First-principles data

Within r²SCAN+rVV10, a surface Mo atom (bonded to O and 10 Mo, and to O of the adsorbate; 1.1 Å below the adsorbate-free surface's top heavy atom; one of 2 alike) beside reacted SiMe3(OEt) (split into C3H9Si (on O) and C2H5O (on Mo)) on Mo(110)-(2×1) with 0.5 ML of O in threefold hollow sites (adsorbate coverage of 0.89 per nm²) (remark: other products may be lower) is found to have a bond length Mo-O of 2.08 Å, a shortest bond length Mo-Mo of 2.60 Å, a longest bond length Mo-Mo of 3.23 Å and a bond length Mo-O (to the adsorbate) of 2.20 Å.